Calculations on Pb₃InS₃Br in No. 160 with r2SCAN+rVV10 yield a mass per unit volume of 6.69 g/cm³, an energy relative to the most stable decomposition products of 50 meV/atom and a cohesive energy E_c of 3.49 eV/atom.
Calculations on PON in No. 62 with DFT (PBEsol) yield a net spin moment of 0.00 μ_B/atom.
Calculations on LiGaCl₄ in No. 82 with DFT-LDA yield an inverse absorption coefficient α⁻¹ at 30.4 nm from time-dependent density functional theory of 208.1 nm, an inverse absorption coefficient α⁻¹ at 58.4 nm from time-dependent density functional theory of 13.5 nm, a TD-DFT reflectivity R at λ = 30.4 nm of 0.21 %, a TD-DFT reflectivity R at λ = 58.4 nm of 6.0 % and a ratio of the absorption depth at 30.4 nm to that at 58.4 nm of 15.4.
Calculations on ZrBe₂ in No. 191 (compare: mixture) with RPBE against the same mixture yield an E_RPBE(compound) − E_RPBE(competing-phase mixture) of 18 meV/atom.
Calculations on Ba₂Bi₂Sb in No. 44 with anisotropic Eliashberg theory in PBEsol yield a critical temperature within the anisotropic Migdal–Eliashberg formalism of 5.2 K.
Calculations on Zr₂AuH₂ in No. 139 with r2SCAN meta-GGA yield a planar-surface α_s of 47 %, a quasi-static Q_LSPR (−ε_1/ε_2) at 633 nm of 0.00, a power reflection coefficient at 633 nm of 46 %, a luminous transmittance in daylight (10 nm film) of 39 %, a reflectance contrast between polarisations at 633 nm of 3 points and a middle principal plasma frequency normalised by the highest of 1.
Calculations on rhombohedral FeF3 in R-3c with r2SCAN+U yield a mass per unit volume of 3.66 g/cm³. As measured, it has a density of 3.52 g/cm³ (293 K).
Calculations on BaCl4 in I41/amd with r2SCAN+rVV10 yield a volume per atom of 26.3 A^3/atom.
Calculations on K₃NaHfTe₄ in No. 62 with r2SCAN+rVV10 with independent particles and HSE06's gap yield an ion-clamped dielectric constant within the independent-particle approximation (IPA) of 4.75, an Abbe's number of 7.2, a polarization anisotropy of the absorption onset of 0.18 eV, a theoretical maximum solar cell efficiency for a film 500 nm thick of 3.8 % and a linear absorption coefficient at a wavelength of 589 nm of 0.00 per μm.
With r2SCAN+rVV10, we obtain for SrSbS₂F in No. 11 a calculated Kane energy at the minimum direct band gap of 1.55 eV.
With HSE06 hybrid DFT, we obtain for CsLiTe in No. 129 a net spin moment of 0.00 μ_B/atom.
With r2SCAN meta-GGA, we obtain for Li₂CaSnSe₄ in No. 121 a heat of formation of -1.25 eV/atom.
Calculations on AlTh₂SiN₅ in No. 46 with HSE06 hybrid DFT yield a calculated min. direct gap of 2.91 eV.
Calculations on PbSnS₂ in No. 11 with r2SCAN+rVV10 yield a heat of formation of -0.58 eV/atom.
Calculations on PdIBr in No. 4 with a calculation of effective masses (r2SCAN on HSE06+D3's structure, without spin-orbit coupling) yield a m_h* along the lightest direction of 0.63 m_e, a m_h* along the heaviest direction of 4.28 m_e, an energy separation to the next band at the valence band maximum of 0.28 eV, a minimum CB to CB+1 separation ΔE_min around the CBM of 0.26 eV, a closest approach in energy of the top valence band to the next lower band around the VBM of 0.21 eV and a largest r²SCAN effective mass of either carrier type along any direction of 4.28 m_e.
With r2SCAN meta-GGA, we obtain for BaGeSiH in P4/nmm a mass per unit volume of 4.62 g/cm³, an energy relative to the most stable decomposition products of 104 meV/atom, a cohesive energy E_c of 3.60 eV/atom and a DOS at E_F of 0.17 per eV per atom.
With r2SCAN+rVV10, we obtain for KSnSb in No. 186 a mass per unit volume of 4.31 g/cm³, an energy relative to the most stable decomposition products of -38 meV/atom and a cohesive energy E_c of 2.82 eV/atom.
Calculations on Ba3Ga2O5Cl2 in I213 with HSE06 hybrid DFT yield a calculated min. direct gap of 5.18 eV.
With RPBE, we obtain for Ti₂AlB₂ in No. 187 (compare: mixture) a RPBE equilibrium volume of 12.36 A^3/atom and a RPBE formation energy of -0.776 eV/atom.
With strained cells' levels (r2SCAN, without spin-orbit coupling), we obtain for sulvanite-type Cu₃NbSe₄ a deformation potential constant E_1 for electrons of 2.4 eV.
Calculations on K₂AuH₃ in No. 15 with r2SCAN meta-GGA yield a net spin moment of 0.00 μ_B/atom.
With r2SCAN meta-GGA, we obtain for Th₃PtCd₅ in No. 174 a heat of formation of -0.45 eV/atom.
Calculations on RbK₂LuV₂O₈ in No. 164 with r2SCAN meta-GGA yield a conduction-band effective mass of 1.82 m_e.
With r2SCAN meta-GGA, we obtain for LiSc2O3 in Immm a heat of formation of -3.20 eV/atom.